At the DFT-r2SCAN level, MoP2 in Cmc2_1 ((100) in-plane biaxial strain of +2%) (remark: without LO-TO splitting) shows an ω_max(Γ) of 506 cm⁻¹.